Simulation summary

Q: What does DFT-HSE06 give for InLuN₄Sc₂ (space group I4/mmm)?
A: The theoretical band gap is 1.67 eV.

Q: What does DFT (LDA) give for CrGa₄ (space group Im3̄m)?
A: The theoretical band gap is 0.00 eV.

Q: What does DFT-PBEsol give for I₄LiNa₂Tl (space group Cmmm) (-1% biaxial strain in the (010) plane)?
A: The theoretical band gap is 2.58 eV.

Q: What does PBE0 give for InGa3P3Sb (space group P3m1)?
A: The theoretical band gap is 0.94 eV.

Q: What does HSEsol give for Nb5Ag (space group Cmmm) (-3% uniaxial strain along [100])?
A: The theoretical band gap is 0.00 eV.

Q: What does DFT-HSE06 give for AgAlGa₂La (space group Imm2)?
A: The theoretical band gap is 0.00 eV.

Q: What does HSE12 give for Co₃GeY₂ (space group R3̄m)?
A: The theoretical band gap is 0.00 eV.

Task: estimate the WC result for GeHf₂N (space group P6₃/mmc) (+1.2% biaxial strain in the (0001) plane).
Answer: theoretical band gap 0.00 eV

Q: What does DFT-HSE06 give for ordered LiTa₀.₅Nb₀.₅O₃ (space group Amm2) (-0.5% biaxial strain in the (001) plane)?
A: The theoretical band gap is 5.03 eV.

Task: estimate the DFT-HSE06 result for ordered MgHf₀.₅Ti₀.₅O₃ (space group R3) (+0.75% uniaxial strain along [0001]).
Answer: theoretical band gap 5.36 eV

Task: estimate the PBEsol+DMFT result for MoO₆Y₃ (space group R3̄).
Answer: theoretical band gap 1.91 eV

Task: estimate the vdW-DF3-opt1 result for ordered Cs₀.₅Rb₀.₅SrP (space group P4mm) (on the lattice of CsRbSr2As2).
Answer: theoretical band gap 0.92 eV

Task: estimate the AM05 result for ordered Rb₀.₅K₀.₅BrF (space group Cmcm).
Answer: theoretical band gap 2.23 eV

Task: estimate the HSEsol result for MnCr2Te4 (space group P-1) (remark: doubtful).
Answer: theoretical band gap 0.41 eV

Task: estimate the r²SCAN+D3(BJ) result for BMg₃N₃ (space group P6₃/m) (at 9 GPa).
Answer: theoretical band gap 2.97 eV

Q: What does DFT-HSE06 give for ordered Rb₀.₅K₀.₅CaSb (space group P4mm)?
A: The theoretical band gap is 2.11 eV.

Task: estimate the DFT-r2SCAN result for InS₂Sc (space group R3m) (-1.2% biaxial strain in the (0001) plane).
Answer: theoretical band gap 0.45 eV

Q: What does DD-RSH-CAM give for BiCaF₈Sb (space group Cm)?
A: The theoretical band gap is 8.21 eV.

Q: What does DFT-HSE06 give for AgHg2ScSe4 (space group I-42m)?
A: The theoretical band gap is 1.49 eV.

Q: What does DFT-HSE06 give for GaSb4As5 (space group Cm)?
A: The theoretical band gap is 1.45 eV.

Q: What does DD-r²SCANH give for AgCuGePbS₃Se (space group P1)?
A: The theoretical band gap is 2.10 eV.

Task: estimate the DFT-HSE06 result for AlCTaTi (space group P3̄m1).
Answer: theoretical band gap 0.00 eV

Q: What does HISS give for Fe₄PdZr (space group F4̄3m)?
A: The theoretical band gap is 0.00 eV.

Q: What does DFT-HSE06 give for Ac2SeSBr2 (space group P-4m2) (+1.5% biaxial strain in the (001) plane)?
A: The theoretical band gap is 3.88 eV.